Calculated properties

When gallium antimonide (GaSb) (space group F4̄3m) (relaxed [100] tensile loading at a fixed hydrostatic pressure of −2 GPa, stress and strain measured from equilibrium at that pressure) is calculated with r²SCAN, the true stress in tension at 30% strain is 12.0 GPa, the true stress in tension at 32.5% strain is 11.9 GPa and the true stress in tension at 35% strain is 11.4 GPa.
We ran rev-vdW-DF2 on the band of the antisymmetric C-H stretch of CH3 bonded to N (one mode per cell) at the reacting site after the step N-Hf(NH2)(NEtMe)2* + NH3 → N-Hf(NH2)2(NEtMe)* + HNEtMe (earlier: Hf(NEtMe)4 binds at N-H and loses NEtMe as HNEtMe, then NH3 replaces the grafted group's NEtMe with NH2, releasing HNEtMe) on β-Si₃N₄(0001) with surface densities of 6.0 nm⁻² for NH₂ and 6.0 nm⁻² for NH (slab model with a cell area of 1.5 nm²) (remark: the product may have lower forms) and found that its d_avg of the bonds involved in the stretching mode is 1.102 angstrom.
We ran DD-PBE0 on HSE06 geometries on a Cl atom occupying an O lattice site next to a F atom occupying an O lattice site in α-alumina (space group R3̄c) (charge +1, spin 1/2, about C1 symmetry, nucleus: O with 4 Al at 1.87 to 1.99 Å, 3.9 Å from the atom with the most spin) (remark: this charge is never the stable one) and found that its a_iso(¹⁷O) is -33.6 MHz, its A_dip(¹⁷O) (A∥ = A_iso + 2A_dip) is -2.44 MHz and its atomic spin population (Voronoi partitioning) is 0.022 electrons.
When the etch step (*Ge)GeBr3 + HBr(g) → *GeH + GeBr4(g) (HBr breaking the last Ge-Ge back bond; once the site has reacted with 2 Br2) on Br-Ge(100) surface (2×1, 1 Br on each dimer atom) (lateral cell size: 1.28 nm²) is calculated with r2SCAN+rVV10 (remark: includes the strain of a crowded layer; may include the relief of strain in an etched pit; other bonds change too), the ZPE correction to the reaction energy (separated reactants → separated products) is 0.05 eV.
We ran HSE06-D3(BJ)//r2SCAN+rVV10 with a ωB97M-V cluster correction on the reaction SiH3CH3(g) → SiH3* + CH3* (dissociative adsorption; SiH3 goes to the Sn atom and CH3 to the Ge atom) at the two atoms of one dimer (bare Ge and bare Sn) on otherwise H-covered Ge(001)-2×1 (2.56 nm² cell) (remark: not checked against measurements) and found that its binding energy before reaction (negative if bound) is -0.59 eV.
We ran ωB97M-V/SMD//B3LYP-D4 on the third intermediate in the aqueous cleavage of the Si-O bond of Si(NH2)(OH)2-OSiH3 (a cluster model of silicon oxynitride) by two HF (3 further explicit waters, etchant at 1 mol/L, its parts already together, associative path; at this point: adduct) and found that its Si-O Wiberg bond order (bond to the leaving group) is 0.40, its charge of the central Si in Knizia's intrinsic atomic orbital scheme is 1.90 e and its net atomic charge of the leaving O from IAO population analysis is -0.84 e.
We ran r2SCAN+rVV10 on the reaction Sc(NH3)* + 3 F* → Sc vacancy + ScF3(NH3)(g) at a top Sc atom (originally bonded to 6 F) on ScF₃ (100) facet at its site of sixfold coordination (in-plane supercell area: 1.62 nm2) (remark: not checked against measurements; a state may be metastable; includes a rearrangement of the surface; the vacancy's form may be peculiar to r2SCAN+rVV10) and found that its energy to desorb the etch product is 4.39 eV.
When a Zn atom (bonded to 4 O; 3.86 Å from the defect) at an O vacancy holding one H (charge -1; as H on metal; the missing O was bonded to 2 Ga and 1 Zn; nearest metals Ga at 1.5 Å, Ga at 1.6 Å, Zn at 2.0 Å, Ga at 3.5 Å and Zn at 3.5 Å) in amorphous In-Ga-Zn oxide (In:Ga:Zn = 1:3:2) is calculated with r²SCAN (remark: such values missed their lab check; a learned potential made the glass; metals trap two of the electrons, and in HSE06 such forms are almost never as stable as charge +1), the ⁶⁷Zn quadrupolar coupling constant C_Q is 22.4 MHz and the EFG asymmetry parameter η is 0.81.
When a Cl atom (bonded to Hf; one of 2 alike) of intact adsorbed HfCl4 on hydroxylated m-HfO₂(001) slab with 7.6 bridge-bonded OH per nm² of surface (coverage 0.95 × 10¹⁴ cm⁻²) is calculated with r2SCAN ΔSCF on r2SCAN+rVV10 geometries (remark: its lab check passed, but had no case like this; partly dissociated, with a bond stretched by over 18%), the Cl 2p3/2 binding energy (referenced to the vacuum level of the adsorbate-free surface, calibrated to one measured line) is 202.99 eV.
We ran harmonic transition-state theory on r2SCAN+rVV10//rev-vdW-DF2 on the elementary step MoBr₄* + * → MoBr₃* + Br* on Mo₅Si₃(110) with Si termination (remark: the same calculation in rev-vdW-DF2 missed its lab check on barriers; it probably has a faster way to split; no saddle was found on the path) and found that its decadic logarithm of the forward rate coefficient in s⁻¹ at 200 °C is 9.9, its decadic logarithm of the forward rate coefficient in s⁻¹ at 300 °C is 10.5, its decadic logarithm of the forward rate coefficient in s⁻¹ at 400 °C is 10.9, its log₁₀(k_−1/s⁻¹), reverse step, per site with θ = 1 for each reacting adsorbate, T = 300 °C is -9.2 and its log10 of the reaction probability per incident gas molecule at 300 °C is 0.0.
When the elementary step C₂H₂* + * → CHC* + H* on Ni₂Al₃(101̄1) with Al termination is calculated with optB88-vdW//rev-vdW-DF2 (remark: not checked against measurements), the reaction energy at infinite separation of the adsorbed species is 0.65 eV.
We ran G0W0@ωB97X-D3(BJ)//ωB97X-D3(BJ) on gaseous InCl2I (name: dichloroiodoindium) (remark: not checked against measurements) and found that its vertical ionization energy from occupied level 8 (counted from the HOMO, degenerate levels as one) is 21.6 eV, its vertical ionization energy from occupied level 9 (counted from the HOMO, degenerate levels as one) is 24.3 eV, its vertical ionization energy from occupied level 10 (counted from the HOMO, degenerate levels as one) is 24.8 eV, its vertical ionization energy from occupied level 11 (counted from the HOMO, degenerate levels as one) is 26.4 eV and its vertical ionization energy from occupied level 12 (counted from the HOMO, degenerate levels as one) is 26.6 eV.
We ran HSE06 on r2SCAN geometries on an O atom (bonded to 2 In and 1 Ga; 3.85 Å from the defect) at an O vacancy with one H 4.1 Å away (charge +1; as H on metal; the missing O was bonded to 2 Ga and 1 Zn; the metals nearest to the vacant site are Zn at 2.0 Å, Ga at 2.5 Å, Ga at 3.3 Å, In at 3.6 Å and In at 3.7 Å) in underdense amorphous InGaZnO₄ of density 4.75 g/cm³ (remark: such values missed their lab check; a learned potential made the glass; includes a lasting rearrangement of the glass) and found that its ¹⁷O C_Q is 4.79 MHz.
When an O atom (bonded to 2 In and 2 Zn; 2.43 Å from the defect) at an O vacancy holding one H (charge -1; as H on metal; the missing O was bonded to 3 In and 1 Zn; nearest metals In at 2.0 Å, In at 2.0 Å, Zn at 2.3 Å, In at 2.7 Å and Zn at 3.2 Å) in non-crystalline In–Ga–Zn oxide with [In]:[Ga]:[Zn] = 4:2:3 is calculated with HSE06 on r2SCAN geometries (remark: such values missed their lab check; a learned potential made the glass; it may ionize in a larger cell; metals trap two of the electrons, and in HSE06 such forms are almost never as stable as charge +1), the ¹⁷O C_Q is 3.85 MHz.
When Au_1 on clean InAs(110) is calculated with GGA-PBEsol (remark: the same calculation in r2SCAN+rVV10 missed its lab check on metal adatoms; the adatom is metastable, as it's lower once it enters or rearranges the surface), the adsorption energy relative to the free atom (negative = bound) is -2.535 eV.
We ran HSE on Cl on O's site next to N on O's site in monoclinic ZrO2 (space group P21/c) (charge -1, spin 1/2, on the O site with 4 Zr at a mean 2.21 Å and the O site with 3 Zr at a mean 2.09 Å, about C1 symmetry, nucleus: O with 4 Zr at 2.10 to 2.31 Å, 2.1 Å from the atom with the most spin) and found that its oxygen-17 hyperfine interaction tensor eigenvalue closest to zero is 6.89 MHz, its principal component of A(¹⁷O) with the second-largest magnitude is 9.62 MHz, its ¹⁷O HFC principal value A_ii (greatest in magnitude) is -11.7 MHz and its core-polarization contribution to the ¹⁷O isotropic hyperfine coupling constant is 2.98 MHz.